Calculated properties

Compound & Case & Functional & Remark & Energy change on dissociation at 0 K [eV] \\
\hline
the gas-phase dissociation TiCl2(OEt)⁻ → TiCl2 + OEt⁻ & - & ωB97M-V//ωB97X-D3(BJ) & not checked against measurements & 4.24 \\
gas-phase dissociation GaMe(tBu)⁺ → GaMe + tBu⁺ & - & ωB97M-V//ωB97X-D3(BJ) & not checked against measurements & 1.79 \\
the gas-phase dissociation hfac⁺ (rearranged) → CF3C(O)CHCO + CF3⁺ & parent molecule: the neutral radical of the hexafluoroacetylacetonato ligand & ωB97M-V//ωB97X-D3(BJ) & not checked against measurements; the ion is at best metastable & -0.07 \\
gas-phase reaction TaH$_2$F⁻ → TaH$_2$⁻ + F & - & ωB97M-V//ωB97X-D3(BJ) & not checked against measurements; a ground state's spin is unsure & 6.62 \\
the gas-phase dissociation NbF4Cl⁺ → NbF4⁺ + Cl & - & ωB97M-V//ωB97X-D3(BJ) & not checked against measurements & 0.56 \\
PF$_3$⁻ loss from Pt(PF$_3$)$_4$⁻ to form Pt(PF$_3$)$_3$ in the gas phase & - & ωB97M-V//ωB97X-D3(BJ) & not checked against measurements & 2.22 \\
gas-phase dissociation SnCl(OMe)⁻ → Sn(OMe)⁻ + Cl & - & ωB97M-V//ωB97X-D3(BJ) & not checked against measurements & 4.38 \\
gas-phase dissociation CuCp(OH)⁺ → CuCp⁺ + OH & - & ωB97M-V//ωB97X-D3(BJ) & not checked against measurements & 2.11 \\
gas-phase dissociation W(NMe2)⁺ → W + NMe2⁺ & - & ωB97M-V//ωB97X-D3(BJ) & not checked against measurements; includes a large, rough spin-orbit shift; a ground state's spin is unsure; the ion is taken intact, though it has a lower isomer & 5.86 \\
the gas-phase dissociation ZnEt(NEtMe)⁺ → ZnEt⁺ + NEtMe & - & ωB97M-V//ωB97X-D3(BJ) & not checked against measurements & 2.73 \\
CoO(OH)⁻ + OH dissociation channel of gas-phase CoO(OH)$_2$⁻ & - & ωB97M-V//ωB97X-D3(BJ) & not checked against measurements; unsure, as CCSD(T) disagrees & 2.92 \\
dissociation of TiF(OH)⁺ into TiF and OH⁺ in the gas phase & - & ωB97M-V//ωB97X-D3(BJ) & not checked against measurements & 10.92 \\
gas-phase dissociation Mg(OEt)⁺ → Mg + OEt⁺ (rearranged) & - & ωB97M-V//ωB97X-D3(BJ) & not checked against measurements; unsure, as CCSD(T) disagrees & 1.29 \\
gas-phase fragmentation of the AlCl(NCO)⁻ anion to Cl⁻ and neutral Al(NCO) & - & ωB97M-V//ωB97X-D3(BJ) & not checked against measurements & 1.76 \\
gas-phase reaction ZnHF⁻ → ZnF⁻ + H & - & ωB97M-V//ωB97X-D3(BJ) & not checked against measurements & 1.56 \\
gas-phase fragmentation of HfH$_2$⁺ to H⁺ and neutral HfH & - & ωB97M-V//ωB97X-D3(BJ) & not checked against measurements & 9.27 \\
gas-phase dissociation TaCl(NMe2)⁺ → Ta(NMe2)⁺ + Cl & - & ωB97M-V//ωB97X-D3(BJ) & not checked against measurements; a ground state's spin is unsure & 5.00 \\
the gas-phase dissociation Ta(SH)⁺ → Ta⁺ + SH & - & ωB97M-V//ωB97X-D3(BJ) & not checked against measurements; an atom's spin-orbit lowering may be too small & 3.64 \\
gas-phase dissociation InH2(OEt)⁻ → InH2⁻ + OEt & - & ωB97M-V//ωB97X-D3(BJ) & not checked against measurements; a structure keeps a stray imaginary mode & 2.62 \\
gas-phase dissociation SnH2(thf)⁻ (in loosely held pieces) → SnH(thf) + H⁻ & thf: tetrahydrofuran & ωB97M-V//ωB97X-D3(BJ) & not checked against measurements & 2.74 \\
gas-phase fragmentation of the SiCl$_3$⁻ anion to Cl⁻ and neutral SiCl$_2$ & - & ωB97M-V//ωB97X-D3(BJ) & not checked against measurements & 2.14 \\
gas-phase dissociation W(CO)(PH3)⁻ → W(PH3)⁻ (rearranged) + CO & - & ωB97M-V//ωB97X-D3(BJ) & not checked against measurements; spin-contaminated & 0.32 \\
the gas-phase dissociation GeCp(OH)⁻ (rearranged) → Ge(OH) + Cp⁻ & - & ωB97M-V//ωB97X-D3(BJ) & not checked against measurements & 1.26 \\
the gas-phase dissociation Ga(NHMe)⁺ → Ga + NHMe⁺ (rearranged) & - & ωB97M-V//ωB97X-D3(BJ) & not checked against measurements & 1.45 \\